Calculations on Cs2NaVClF5 (I4mm) (spins alternating (110) planes) with r2SCAN yield a total magnetic moment per atom of 0.00 μB/atom.

With PBEsol, we obtain for monoclinic Ir5Co intermetallic (No. 12) (spins 120° spiral) (remark: doubtful) a total magnetic moment per atom of 0.00 μB/atom.

With PBEsol+SOC, we obtain for zircon-type USiO4 a total magnetic moment per atom of 0.28 μB/atom.

With r2SCAN+D3(BJ), we obtain for VSSe (Cm) a total magnetic moment per atom of 0.33 μB/atom.

With PBEsol, we obtain for TiTaO4 (Pnc2) a total magnetic moment per atom of 0.16 μB/atom.

With r2SCAN, we obtain for orthorhombic sodium copper bromide Na2CuBr4 (No. 65) a total magnetic moment per atom of 0.14 μB/atom.

With PBEsol, we obtain for rhombohedral Fe2CoMn3Ni2 intermetallic (No. 160) (on the lattice of Fe2CoPd3Ni2) (remark: doubtful) a total magnetic moment per atom of 1.41 μB/atom.

Calculations on tetragonal Cu2CoAl3 intermetallic (No. 123) with PBEsol yield a total magnetic moment per atom of 0.08 μB/atom.

Calculations on rhombohedral manganese zirconium oxide MnZr3O8 (No. 166) (on the lattice of MnRh3O8) with r2SCAN+rVV10 yield a total magnetic moment per atom of 0.25 μB/atom.

Calculations on rhombohedral NiAu intermetallic (No. 166) with LDA yield a total magnetic moment per atom of 0.18 μB/atom.

Calculations on hexagonal vanadium sulfide VS2 (No. 187) with rev-vdW-DF2 yield a total magnetic moment per atom of 0.25 μB/atom.

With BEEF-vdW, we obtain for NpGa3 (P4/mmm) (remark: not the ground state) a total magnetic moment per atom of 0.00 μB/atom.

Calculations on VAu3 (Pm-3m) (on the lattice of VRh3) with r2SCAN yield a total magnetic moment per atom of 0.91 μB/atom.

Calculations on Ir2Co2NiAl5 (C2/m) with r2SCAN yield a total magnetic moment per atom of 0.17 μB/atom.

With r2SCAN, we obtain for rhombohedral HfVCSi (No. 160) a total magnetic moment per atom of 0.21 μB/atom.

Calculations on cubic NbCo4Pt intermetallic (No. 216) with GAM yield a total magnetic moment per atom of 1.05 μB/atom.

Calculations on B19 TiAu (Pmma) (at 5 GPa) with OFR2 (remark: doubtful) yield a total magnetic moment per atom of 0.49 μB/atom.

Calculations on MnCo5Ga2 (I4/mmm) (-2% biaxial strain in the (110) plane) with r2SCAN yield a total magnetic moment per atom of 1.30 μB/atom.

With OFR2, we obtain for trigonal ordered Hf0.5Zr0.5Fe2 (No. 164) a total magnetic moment per atom of 1.13 μB/atom.

Calculations on Ba3FeSn2O9 (P-3m1) (+1.6% uniaxial strain along [11-20], other dimensions held) with HSE06 yield a total magnetic moment per atom of 0.27 μB/atom.

Calculations on orthorhombic Gd2YMn4Sn4 intermetallic (No. 71) with r2SCAN (remark: not the ground state) yield a total magnetic moment per atom of 2.67 μB/atom.

With r2SCAN+rVV10, we obtain for tetragonal Co8Pt intermetallic (No. 139) (on the lattice of Co8Ni) a total magnetic moment per atom of 1.66 μB/atom.

Calculations on monoclinic hafnium vanadium platinum selenide HfVPt2Se8 (No. 10) (spins alternating (100) planes) with r2SCAN+D3(BJ) yield a total magnetic moment per atom of 0.00 μB/atom.

Calculations on tetragonal Ti4NbCo5 intermetallic (No. 123) (at 8 GPa) with r2SCAN (remark: doubtful) yield a total magnetic moment per atom of 0.44 μB/atom.

Calculations on β-O (No. 166) with HSEsol yield a total magnetic moment per atom of 1.00 μB/atom.

With r2SCAN, we obtain for cubic manganese sulfide MnS (No. 225) (remark: not the ground state) a total magnetic moment per atom of 2.49 μB/atom.

Calculations on tetragonal TaFe6Zn intermetallic (No. 123) with LAK yield a total magnetic moment per atom of 1.61 μB/atom.

Calculations on trigonal U2SbN2 (No. 164) with OFR2 yield a total magnetic moment per atom of 0.60 μB/atom.

Calculations on inverse trirutile WV2O6 (+0.75% uniaxial strain along [100]) with r2SCAN yield a total magnetic moment per atom of 0.44 μB/atom.

Calculations on tetragonal MnCoAl intermetallic (No. 107) (on the lattice of MnCoGa) with PBEsol yield a total magnetic moment per atom of 1.27 μB/atom.

With r2SCAN+rVV10, we obtain for monoclinic manganese iron oxide Mn7Fe2O6 (No. 12) a total magnetic moment per atom of 2.14 μB/atom.

Calculations on trigonal Al7Mn3 intermetallic (No. 156) with PBEsol yield a total magnetic moment per atom of 0.15 μB/atom.